DFT results

1. CdIn2Se2Te2 (C2): DFT (PBE) unit-cell edge length a 8.694 Å, unit-cell parameter b 12.15 Å, cell parameter along the c axis 6.222 Å, volumetric mass density 5.277 g cm⁻³, mean distance to the closest neighbouring atom 2.715 Å
2. cubic LaAlO3, -1.2% biaxial strain parallel to (111): DFT (PBEsol) unit-cell edge length a 3.749 Å, volumetric mass density 6.744 g cm⁻³, mean distance to the closest neighbouring atom 2.026 Å, d_min(O–first shell) 1.874 Å, d_max from O to its first coordination shell 1.874 Å, perpendicular strain ε⊥ along the (111) normal 0.602 % [expt.: unstrained LaAlO3 (E2_1 (perovskite type), Pm-3m): a = 3.79 Å; unstrained LaAlO3 (perovskite, R-3c): density = 6.532 g/cm³ (from unit-cell volume)]
3. monoclinic ordered WSe1.25Te0.75 (Cm), -0.8% biaxial strain parallel to (100): PBE+D3(BJ) unit-cell edge length a 27.12 Å, unit-cell parameter b 3.332 Å, cell parameter along the c axis 5.766 Å, volumetric mass density 9.868 g cm⁻³, mean distance to the closest neighbouring atom 2.579 Å, d_min(Se–first shell) 2.525 Å
4. rhombohedral Hf3Nb2N5 (R-3m): r2SCAN meta-GGA unit-cell edge length a 3.157 Å, cell parameter along the c axis 38.86 Å, volumetric mass density 11.75 g cm⁻³, mean distance to the closest neighbouring atom 2.229 Å, d_min(N–first shell) 2.207 Å, d_max from N to its first coordination shell 2.255 Å
5. trigonal Pt3In5Al (P3m1), uniaxially strained by -1.5% along [0001]: DFT (PBEsol) unit-cell edge length a 4.440 Å, cell parameter along the c axis 10.96 Å, volumetric mass density 10.52 g cm⁻³, mean distance to the closest neighbouring atom 2.686 Å, d_min(Al–first shell) 2.604 Å, d_max from Al to its first coordination shell 2.697 Å
6. hexagonal LuZn3PAs2 (P-6m2), uniaxially strained by -0.5% along [0001]: DFT-LDA unit-cell edge length a 4.327 Å, cell parameter along the c axis 10.16 Å, volumetric mass density 5.563 g cm⁻³, mean distance to the closest neighbouring atom 2.348 Å, d_min(Lu–first shell) 2.498 Å, d_max from Lu to its first coordination shell 2.498 Å
7. rhombohedral AuInSbCl (R3m), at a pressure of 1.5 GPa: DFT (PBE) unit-cell edge length a 4.233 Å, cell parameter along the c axis 20.90 Å, volumetric mass density 7.204 g cm⁻³, mean distance to the closest neighbouring atom 2.805 Å, mean bond length between the In site and its 6 nearest neighbours 3.033 Å
8. monoclinic SnPtS2Se2 (Pm), uniaxially strained by -1.2% along [010]: PBE+D3(BJ) unit-cell edge length a 6.432 Å, unit-cell parameter b 3.664 Å, cell parameter along the c axis 10.89 Å, volumetric mass density 6.931 g cm⁻³, mean distance to the closest neighbouring atom 2.535 Å, d_min(S–first shell) 2.425 Å
9. DyY3Fe4Si4 (P4mm): DFT (PBE) unit-cell edge length a 4.035 Å, cell parameter along the c axis 13.03 Å
10. monoclinic AuCuIn2O4 (C2/m), uniaxially strained by -2.4% along [100]: DFT (PBEsol) unit-cell edge length a 11.80 Å, unit-cell parameter b 3.345 Å, cell parameter along the c axis 5.756 Å, volumetric mass density 8.155 g cm⁻³, mean distance to the closest neighbouring atom 1.980 Å, d_min(In–first shell) 2.174 Å
11. HgSiN2 (I-42d), at 2.5 GPa: DFT (PBE) unit-cell edge length a 4.851 Å, cell parameter along the c axis 8.352 Å, volumetric mass density 8.676 g cm⁻³, mean distance to the closest neighbouring atom 1.901 Å, minimum distance from Hg to any other atom 2.339 Å
12. orthorhombic Sn2Cd2SeTe3 (Pmm2), uniaxially strained by -2.4% along [001]: rev-vdW-DF2 unit-cell edge length a 4.368 Å, unit-cell parameter b 12.37 Å, cell parameter along the c axis 4.235 Å, volumetric mass density 6.707 g cm⁻³, mean distance to the closest neighbouring atom 2.999 Å, d_min(Sn–first shell) 2.955 Å